DFT (LDA) predicts that the P21/c monoclinic phase of HfO2 with Al dopants at 6.25% of cation sites and charge-neutralizing O vacancies at 1.56% of sites (in-plane lattice fixed to the polar phase's (001) plane at 0% biaxial strain, most stable orientation of this phase, one Hf30Al2O63 special quasirandom structure) (remark: not checked against measurements) has an average clamped static dielectric constant of 17.3, a clamped out-of-plane static dielectric constant with the long axis normal to the film and the 2-fold axis in-plane of 14.7, a mean high-frequency relative permittivity of 4.90, a lowest principal static dielectric constant at constant strain of 14.4, a middle eigenvalue of the static dielectric tensor at fixed strain of 18.4 and a largest principal static dielectric constant at fixed strain of 19.0.
DFT (PBEsol) predicts that the P21/c monoclinic phase of Hf0.5Zr0.5O2 with Sm dopants at 18.8% of cation sites and charge-neutralizing O vacancies at 4.69% of sites (fully relaxed, single Hf13Zr13Sm6O61 SQS) has an average clamped static dielectric constant of 19.1, a lowest principal static dielectric constant at constant strain of 16.8, a middle eigenvalue of the static dielectric tensor at fixed strain of 19.7 and a largest principal static dielectric constant at fixed strain of 20.8.
DFT (LDA) gives polar orthorhombic ZrO2 (space group 29) with cation-site Ba at 9.38% and compensating O vacancies on 4.69% of the O sublattice (fully relaxed, single Zr29Ba3O61 SQS) (remark: the polar phase is strongly distorted) an average clamped static dielectric constant of 28.7, a clamped static relative permittivity along a (long axis) of 25.2, a static dielectric tensor component ε_22 at constant strain of 27.1 and an ε_cc(0) at fixed strain, c being the polar axis of 33.8.
DFT (r2SCAN) predicts that polar orthorhombic (Pca21) Hf0.5Zr0.5O2 with Y on 6.25% of the cation sites, Ti on 3.12% of the cation sites and compensating vacancies on 1.56% of the O sites (stress-free, one quasi-random Zr15Hf14Y2TiO63 cell) has an average clamped static dielectric constant of 25.3, a clamped static relative permittivity along a (long axis) of 21.0, a static dielectric tensor component ε_22 at constant strain of 25.9 and an ε_cc(0) at fixed strain, c being the polar axis of 29.0.
r2SCAN+rVV10 gives the P21/c monoclinic phase of HfO2 with La dopants at 6.25% of cation sites and charge-neutralizing O vacancies at 1.56% of sites (in-plane lattice fixed to the polar phase's (111) plane at +2% biaxial strain, most stable orientation of this phase, one Hf30La2O63 special quasirandom structure) (remark: not checked against measurements) an average clamped static dielectric constant of 19.1, an ε_⊥ at constant strain (long axis ≈55°, twofold axis ≈55° to the film normal, normal within the obtuse monoclinic angle) of 19.8, a mean high-frequency relative permittivity of 4.70, a lowest principal static dielectric constant at constant strain of 16.4, a middle eigenvalue of the static dielectric tensor at fixed strain of 19.8 and a largest principal static dielectric constant at fixed strain of 21.1.
DFT (r2SCAN) predicts that charge-compensated Sc-doped tetragonal Hf0.75Zr0.25O2 (P42/nmc) with Sc on 6.25% of cation sites and vacancies on 1.56% of O sites (fully relaxed, single Hf23Zr7Sc2O63 SQS) (remark: the same calculation in r2SCAN+rVV10 missed its lab check; functionals disagree widely) has an average clamped static dielectric constant of 79.5, a lowest principal static dielectric constant at constant strain of 18.9, a middle eigenvalue of the static dielectric tensor at fixed strain of 82.6 and a largest principal static dielectric constant at fixed strain of 137.0.
DFT (LDA) predicts that oxygen-deficient Ga-doped rutile TiO2 (2 Ti-site Ga and 1 O vacancy in 8 f.u.) (most stable arrangement identified, unstressed, Cm (No. 8), ideal rutile frame with a ≤ b, mechanically clamped monodomain at 0 K) (remark: the same calculation in r2SCAN+rVV10 missed its lab check; functionals disagree on whether it's polar; the cell is polar, so this may be a frozen ferroelectric's response; undoped rutile TiO2 comes out much too soft) has an orientationally averaged static dielectric constant of 102, a static κ along the a axis of 127, a static dielectric constant along b of 127 and a static dielectric constant along c of 52.8.
r2SCAN+rVV10 predicts that polar orthorhombic Hf0.5Zr0.5O2 (space group 29) with cation-site Ba at 6.25% and compensating O vacancies on 3.12% of the O sublattice ((001) film, biaxial strain ε = +2%, one quasi-random cation arrangement in a Hf15Zr15Ba2O62 cell) (remark: not checked against measurements) has an average clamped static dielectric constant of 26.4, a film k value (static, out-of-plane, fixed strain) of 28.3, a mean high-frequency relative permittivity of 4.81, a clamped static relative permittivity along a (long axis) of 23.3, a static dielectric tensor component ε_22 at constant strain of 27.6 and an ε_cc(0) at fixed strain, c being the polar axis of 28.3.
DFT (PBEsol) gives rutile TiO2 with 4 Ti replaced by Sc and 4 by Sb in a supercell of 8 formula units (lowest arrangement found, stress-free, space group Cmmm, the ideal rutile cell's axes a ≤ b, single domain at 0 K and fixed strain) (remark: the same calculation in r2SCAN+rVV10 missed its lab check; undoped rutile TiO2 comes out much too soft) an orientationally averaged static dielectric constant of 15.0, a static κ along the a axis of 14.7, a static dielectric constant along b of 14.7 and a static dielectric constant along c of 15.7.
DFT (PBEsol) gives tetragonal HfO2:Ti (P42/nmc, Ti at 12.5% of cations) (fully relaxed, single Hf28Ti4O64 SQS) (remark: the same calculation in r2SCAN+rVV10 missed its lab check; the tetragonal cell is distorted, and is tetragonal only on average; the cell is held, and may deform if free; linear only in small fields) an average clamped static dielectric constant of 48.9, a lowest principal static dielectric constant at constant strain of 20.1, a middle eigenvalue of the static dielectric tensor at fixed strain of 46.1 and a largest principal static dielectric constant at fixed strain of 80.4.
r2SCAN+rVV10 gives tetragonal (P42/nmc) HfO2 with Ti on 6.25% of the cation sites (clamped to the polar phase's (001) plane at -2% biaxial strain, in its own lowest orientation, one quasi-random Hf30Ti2O64 cell) (remark: this method missed its lab check; the tetragonal cell is distorted, and is tetragonal only on average) an average clamped static dielectric constant of 28.4, a static ε_r normal to the film (constant strain, C_4 axis along the film normal) of 18.3, a lowest principal static dielectric constant at constant strain of 18.2, a middle eigenvalue of the static dielectric tensor at fixed strain of 30.2 and a largest principal static dielectric constant at fixed strain of 36.8.
DFT (PBEsol) gives tetragonal (P42/nmc) ZrO2 with Mg on 3.12% of the cation sites and compensating vacancies on 1.56% of the O sites (clamped to the polar phase's (001) plane at -2% biaxial strain, in its own lowest orientation, one quasi-random Zr31MgO63 cell) (remark: the same calculation in r2SCAN+rVV10 missed its lab check) an average clamped static dielectric constant of 40.2, a static ε_zz at fixed strain, z along the film normal and the fourfold axis normal to z of 53.7, a lowest principal static dielectric constant at constant strain of 20.6, a middle eigenvalue of the static dielectric tensor at fixed strain of 45.8 and a largest principal static dielectric constant at fixed strain of 54.3.
DFT (PBEsol) gives Y-V co-doped m-ZrO2 (P21/c), 9.38 cat% Y and 9.38 cat% V (fully relaxed, single Zr26Y3V3O64 SQS) an average clamped static dielectric constant of 23.8, a lowest principal static dielectric constant at constant strain of 18.9, a middle eigenvalue of the static dielectric tensor at fixed strain of 25.0 and a largest principal static dielectric constant at fixed strain of 27.5.
hybrid DFT (HSE06) gives polar orthorhombic ZrO2 (space group 29) with cation-site K at 6.25% and compensating O vacancies on 4.69% of the O sublattice (fully relaxed, single Zr30K2O61 SQS) (remark: a more distorted form of the stress-free polar phase is lower) an average clamped static dielectric constant of 24.6, a clamped static relative permittivity along a (long axis) of 21.7, a static dielectric tensor component ε_22 at constant strain of 25.2 and an ε_cc(0) at fixed strain, c being the polar axis of 26.8.
DFT (r2SCAN) predicts that the P21/c monoclinic phase of ZrO2 with Lu dopants at 6.25% of cation sites and charge-neutralizing O vacancies at 1.56% of sites (in-plane lattice fixed to the polar phase's (001) plane at +2% biaxial strain, most stable orientation of this phase, one Zr30Lu2O63 special quasirandom structure) (remark: not checked against measurements) has an average clamped static dielectric constant of 19.7, a clamped out-of-plane static permittivity, with the long and twofold axes both in the film plane of 22.0, a mean high-frequency relative permittivity of 4.76, a lowest principal static dielectric constant at constant strain of 16.7, a middle eigenvalue of the static dielectric tensor at fixed strain of 20.2 and a largest principal static dielectric constant at fixed strain of 22.1.
DFT (r2SCAN) gives charge-compensated Ca-doped tetragonal Hf0.5Zr0.5O2 (P42/nmc) with Ca on 6.25% of cation sites and vacancies on 3.12% of O sites (in-plane lattice fixed to the polar phase's (001) plane at 0% biaxial strain, most stable orientation of this phase, one Hf15Zr15Ca2O62 special quasirandom structure) (remark: the same calculation in r2SCAN+rVV10 missed its lab check; the tetragonal cell is distorted, and is tetragonal only on average) an average clamped static dielectric constant of 34.0, a static ε_zz at fixed strain, z along the film normal and the fourfold axis normal to z of 41.4, a lowest principal static dielectric constant at constant strain of 24.4, a middle eigenvalue of the static dielectric tensor at fixed strain of 30.9 and a largest principal static dielectric constant at fixed strain of 46.6.
r2SCAN+rVV10 with PBEsol's Born charges and ε∞ gives silicon-alloyed rutile TiO2 containing 1 Si in place of Ti per 16 formula units (stress-free, space group Fmmm, the ideal rutile cell's axes a ≤ b, single domain at 0 K and fixed strain) (remark: this method missed its lab check; functionals disagree on whether it's polar; undoped rutile TiO2 comes out much too soft) an orientationally averaged static dielectric constant of 225, a static κ along the a axis of 148, a static dielectric constant along b of 148 and a static dielectric constant along c of 379.
hybrid DFT (HSE06) predicts that Lu-Ta co-doped m-Hf0.5Zr0.5O2 (P21/c), 3.12 cat% Lu and 3.12 cat% Ta (fully relaxed, single Hf15Zr15LuTaO64 SQS) has an average clamped static dielectric constant of 18.2, a lowest principal static dielectric constant at constant strain of 15.3, a middle eigenvalue of the static dielectric tensor at fixed strain of 18.8 and a largest principal static dielectric constant at fixed strain of 20.6.
DFT (r2SCAN) predicts that charge-compensated Ca-doped tetragonal ZrO2 (P42/nmc) with Ca on 3.12% of cation sites and vacancies on 1.56% of O sites (in-plane lattice fixed to the polar phase's (111) plane at -1% biaxial strain, most stable orientation of this phase, one Zr31CaO63 special quasirandom structure) (remark: the same calculation in r2SCAN+rVV10 missed its lab check) has an average clamped static dielectric constant of 56.7, a strain-clamped static relative permittivity normal to the film, c axis at about 55° to the normal of 73.3, a lowest principal static dielectric constant at constant strain of 19.7, a middle eigenvalue of the static dielectric tensor at fixed strain of 52.8 and a largest principal static dielectric constant at fixed strain of 97.7.
DFT (PBEsol) predicts that the P21/c monoclinic phase of HfO2 with Ca dopants at 3.12% of cation sites and charge-neutralizing O vacancies at 1.56% of sites (fully relaxed, single Hf31CaO63 SQS) has an average clamped static dielectric constant of 18.0, a lowest principal static dielectric constant at constant strain of 15.0, a middle eigenvalue of the static dielectric tensor at fixed strain of 18.8 and a largest principal static dielectric constant at fixed strain of 20.3.
DFT (LDA) predicts that charge-compensated Sb-doped tetragonal Hf0.5Zr0.5O2 (P42/nmc) with Sb on 12.5% of cation sites and vacancies on 3.12% of O sites (fully relaxed, single Hf14Zr14Sb4O62 SQS) (remark: the same calculation in r2SCAN+rVV10 missed its lab check; the tetragonal cell is distorted, and is tetragonal only on average) has an average clamped static dielectric constant of 40.0, a lowest principal static dielectric constant at constant strain of 26.9, a middle eigenvalue of the static dielectric tensor at fixed strain of 36.2 and a largest principal static dielectric constant at fixed strain of 56.8.
DFT (r2SCAN) gives monoclinic (P21/c) Hf0.5Zr0.5O2 with Gd on 12.5% of the cation sites and compensating vacancies on 3.12% of the O sites (clamped to the polar phase's (111) plane at +2% biaxial strain, in its own lowest orientation, one quasi-random Hf14Zr14Gd4O62 cell) (remark: not checked against measurements) an average clamped static dielectric constant of 19.8, an ε_⊥ at constant strain (long axis ≈55°, twofold axis ≈55° to the film normal, normal within the obtuse monoclinic angle) of 20.2, a mean high-frequency relative permittivity of 4.70, a lowest principal static dielectric constant at constant strain of 17.1, a middle eigenvalue of the static dielectric tensor at fixed strain of 20.5 and a largest principal static dielectric constant at fixed strain of 21.9.
r2SCAN+rVV10 with PBEsol's Born charges and ε∞ predicts that Ruddlesden-Popper Sr2TiO4 ((001) film clamped to the lattice of SrRuO3, space group I4/mmm, the ideal Ruddlesden-Popper cell's axes a ≤ b, single domain at 0 K and fixed strain) (remark: this method missed its lab check) has an orientationally averaged static dielectric constant of 81.4, a static dielectric constant ε_s normal to the film plane of 18.0, a static κ along the a axis of 113, a static dielectric constant along b of 113 and a static dielectric constant along c of 18.0.
DFT (LDA) gives polar orthorhombic (Pca21) HfO2 with Y on 12.5% of the cation sites and F on 6.25% of the anion sites (stress-free, one quasi-random Hf28Y4O60F4 cell) an average clamped static dielectric constant of 20.2, a clamped static relative permittivity along a (long axis) of 18.4, a static dielectric tensor component ε_22 at constant strain of 21.4 and an ε_cc(0) at fixed strain, c being the polar axis of 20.8.
r2SCAN+rVV10 predicts that monoclinic (P21/c) ZrO2 with In on 6.25% of the cation sites and compensating vacancies on 1.56% of the O sites (clamped to the polar phase's (001) plane at +2% biaxial strain, in its own lowest orientation, one quasi-random Zr30In2O63 cell) (remark: not checked against measurements) has an average clamped static dielectric constant of 19.3, a clamped out-of-plane static permittivity, with the long and twofold axes both in the film plane of 21.7, a mean high-frequency relative permittivity of 4.80, a lowest principal static dielectric constant at constant strain of 16.2, a middle eigenvalue of the static dielectric tensor at fixed strain of 19.9 and a largest principal static dielectric constant at fixed strain of 21.7.
DFT (LDA) predicts that monoclinic (P21/c) ZrO2 with Tm on 18.8% of the cation sites and compensating vacancies on 4.69% of the O sites (stress-free, one quasi-random Zr26Tm6O61 cell) (remark: the monoclinic phase is strongly distorted) has an average clamped static dielectric constant of 19.6, a lowest principal static dielectric constant at constant strain of 17.8, a middle eigenvalue of the static dielectric tensor at fixed strain of 19.5 and a largest principal static dielectric constant at fixed strain of 21.4.
DFT (r2SCAN) gives monoclinic (P21/c) ZrO2 with Ce on 6.25% of the cation sites (clamped to the polar phase's (001) plane at -2% biaxial strain, in its own lowest orientation, one quasi-random Zr30Ce2O64 cell) (remark: not checked against measurements) an average clamped static dielectric constant of 20.0, a clamped out-of-plane static dielectric constant with the long axis normal to the film and the 2-fold axis in-plane of 17.1, a mean high-frequency relative permittivity of 4.99, a lowest principal static dielectric constant at constant strain of 16.8, a middle eigenvalue of the static dielectric tensor at fixed strain of 21.1 and a largest principal static dielectric constant at fixed strain of 22.1.
DFT (PBEsol) predicts that monoclinic (P21/c) Hf0.5Zr0.5O2 with Yb on 12.5% of the cation sites and compensating vacancies on 3.12% of the O sites (stress-free, one quasi-random Hf14Zr14Yb4O62 cell) has an average clamped static dielectric constant of 18.4, a lowest principal static dielectric constant at constant strain of 15.6, a middle eigenvalue of the static dielectric tensor at fixed strain of 18.9 and a largest principal static dielectric constant at fixed strain of 20.6.
r2SCAN+rVV10 gives charge-compensated Ba-doped tetragonal Hf0.5Zr0.5O2 (P42/nmc) with Ba on 3.12% of cation sites and vacancies on 1.56% of O sites (in-plane lattice fixed to the polar phase's (111) plane at -1% biaxial strain, most stable orientation of this phase, one Zr16Hf15BaO63 special quasirandom structure) (remark: this method missed its lab check; the tetragonal cell is distorted, and is tetragonal only on average) an average clamped static dielectric constant of 28.9, a strain-clamped static relative permittivity normal to the film, c axis at about 55° to the normal of 30.2, a lowest principal static dielectric constant at constant strain of 26.0, a middle eigenvalue of the static dielectric tensor at fixed strain of 29.2 and a largest principal static dielectric constant at fixed strain of 31.6.
DFT (r2SCAN) predicts that polar orthorhombic Hf0.5Zr0.5O2 (space group 29) with cation-site La at 6.25% and compensating O vacancies on 1.56% of the O sublattice ((111) film, biaxial strain ε = 0%, one quasi-random cation arrangement in a Hf15Zr15La2O63 cell) (remark: not checked against measurements) has an average clamped static dielectric constant of 24.7, a film k value (static, out-of-plane, fixed strain) of 24.9, a mean high-frequency relative permittivity of 4.83, a clamped static relative permittivity along a (long axis) of 21.7, a static dielectric tensor component ε_22 at constant strain of 26.0 and an ε_cc(0) at fixed strain, c being the polar axis of 26.5.
DFT (r2SCAN) predicts that Ga-V co-doped m-Hf0.5Zr0.5O2 (P21/c), 9.38 cat% Ga and 9.38 cat% V (fully relaxed, single Hf13Zr13Ga3V3O64 SQS) has an average clamped static dielectric constant of 21.6, a lowest principal static dielectric constant at constant strain of 16.7, a middle eigenvalue of the static dielectric tensor at fixed strain of 22.8 and a largest principal static dielectric constant at fixed strain of 25.4.
DFT (PBEsol) predicts that TiO2:Al,H (rutile, 1 Al_Ti + 1 H_i in 8 f.u.) (RuO2-clamped (110) epitaxial film, most stable arrangement identified, space group P1, ideal rutile axis convention with a ≤ b, fixed-strain monodomain values at 0 K) (remark: the same calculation in r2SCAN+rVV10 missed its lab check; the cell is polar, so this may be a frozen ferroelectric's response; undoped rutile TiO2 comes out much too soft) has an orientationally averaged static dielectric constant of 115, a static dielectric constant ε_s normal to the film plane of 133, a static κ along the a axis of 86.9, a static dielectric constant along b of 108 and a static dielectric constant along c of 149.